Computed values

* BaSr2S3 [Immm], Lu substituting for Sr, 1 in 10: HSE calculated max. energy gap near EF 3.151 eV, calculated gap between the highest occupied and lowest unoccupied levels 0.000 eV